First-principles data

With r2SCAN+rVV10, we obtain for the reaction O-H* + Hf(MeCp)2Me(OMe) → O-Hf(MeCp)2(OMe)* + CH4 (Hf(MeCp)2Me(OMe) = methoxo(methyl)bis(methylcyclopentadienyl)hafnium) at a full inhibitor layer of butylphosphonic acid (bound by BuPO3H2 + OH* → PC4H10O3* + H2O; 3.3 per nm²) on a-HfO2 slab with 6.7 surface OH per nm² (A = 1.19 nm² per cell) (remark: not checked against measurements; a spectator ligand has slipped on or left its metal; an unconfirmed saddle; one patch of a glass that a learned potential made) an apparent barrier (transition state vs. separated reactants) of 1.70 eV, a reaction barrier from the adsorbed state of 2.61 eV and a ΔETS, inhibited minus uninhibited surface, each at its best site of 2.32 eV.
With r2SCAN+rVV10, we obtain for the reaction O-H* + Ru(acac)3 → O-Ru(acac)2* + Hacac (Ru(acac)3 = tris(acetylacetonato)ruthenium) at a full inhibitor layer of (dimethylamino)trimethylsilane (bound by SiMe3(NMe2) + H* → SiC3H9* + C2H7N; 2.8 per nm²) on amorphous SiO2 with 4.1 OH per nm² (1.45 nm² cell) (remark: not checked against measurements; from a constrained structure, not a true saddle; one patch of a glass that a learned potential made; the slab has a lower form) an apparent barrier (transition state vs. separated reactants) of 2.85 eV.
Calculations on the reaction O-[C3H7Cl2Si]* + MoO2Cl2 → O-MoOCl2(O[C3H7Cl2Si])* at a full inhibitor layer of trichloro(propyl)silane (bound by Si(nPr)Cl3 + H* → SiC3H7Cl2* + HCl; 2.7 per nm²) on a-Al2O3 slab with 7.2 surface OH per nm² (A = 1.11 nm² per cell) with HSE06-D3(BJ)//r2SCAN+rVV10 (remark: not checked against measurements; an unconfirmed saddle; one patch of a glass that a learned potential made; the slab has a lower form) yield an apparent barrier (transition state vs. separated reactants) of 0.24 eV and a reaction barrier from the adsorbed state of 1.13 eV.
With optB88-vdW//r2SCAN+rVV10, we obtain for the reaction [C5H7O2]* + MoCl5 → Cl* + [C5H7O2]MoCl4 at a full inhibitor layer of acetylacetone (enol) (bound by Hacac + NH2* → C5H7O2* + NH3; 3.4 per nm²), less one molecule per cell, on amorphous Si3N4 with 4.3 NH2 and 4.3 NH per nm² (1.16 nm² cell) (remark: not checked against measurements; its edge-sharing tetrahedra may be unusually reactive; one patch of a glass that a learned potential made; the slab has a lower form) an apparent barrier (transition state vs. separated reactants) of 1.56 eV, a reaction barrier from the adsorbed state of 3.15 eV, an E(adsorbed products) − E(separated reactants) of -0.41 eV and a reaction energy from the separated reactants to the separated products of -0.58 eV.
With optB88-vdW//r2SCAN+rVV10, we obtain for the reaction [C5H7O2]* + Hf(OtBu)4 → OtBu* + [C5H7O2]Hf(OtBu)3* (Hf(OtBu)4 = tetrakis(tert-butoxo)hafnium) at a full inhibitor layer of acetylacetone (enol) (bound by Hacac → C5H7O2* + ½ H2; 2.7 per nm²) on clean copper (111) surface (A = 1.48 nm² per cell) (remark: not checked against measurements; from a constrained structure, not a true saddle) an apparent barrier (transition state vs. separated reactants) of 0.20 eV and a reaction barrier from the adsorbed state of 1.28 eV.
With r2SCAN+rVV10, we obtain for the reaction MoOCl4 → MoOCl3* + Cl* at a full inhibitor layer of acetic acid (bound by AcOH → C2H3O2* + ½ H2; 7.4 per nm²) on clean tungsten (110) surface (A = 1.48 nm² per cell) (remark: not checked against measurements; the inhibitors move aside, over an unknown barrier; the top may be a constrained point on the way into the layer) an apparent barrier (transition state vs. separated reactants) of 0.27 eV.
Calculations on the reaction Si-H* + Ru(cymene)(chd) → Si-Ru(cymene)(chd·H)* (Ru(cymene)(chd) = (1,3-cyclohexadiene)(p-cymene)ruthenium) on Si(100)-(2×1):H with one H per dimer atom (A = 1.18 nm² per cell) with optB88-vdW//r2SCAN+rVV10 (remark: r2SCAN+rVV10 missed its lab check on barriers; a lower path may exist; the saddle covers only part of the step) yield an apparent barrier (transition state vs. separated reactants) of 0.36 eV.
Calculations on the reaction Ru(tmm)(CO)3 → C7H5O3Ru* + H* (by C-H scission; Ru(tmm)(CO)3 = tricarbonyl(trimethylenemethane)ruthenium) at a full inhibitor layer of bis(dimethylamino)dimethylsilane (bound by SiMe2(NMe2)2 → SiC6H17N2* + ½ H2; 1.9 per nm²) on clean ruthenium (0001) surface (A = 1.57 nm² per cell) with r2SCAN+rVV10 (remark: not checked against measurements; an unconfirmed saddle; the inhibitors move aside, over an unknown barrier) yield an apparent barrier (transition state vs. separated reactants) of 0.32 eV, a reaction barrier from the adsorbed state of 0.82 eV and a ΔETS, inhibited minus uninhibited surface, each at its best site of 3.95 eV.